DFT results

With DFT (PBEsol), we obtain for BaSiF6 (R-3m, #166) a bulk modulus K of 61 GPa.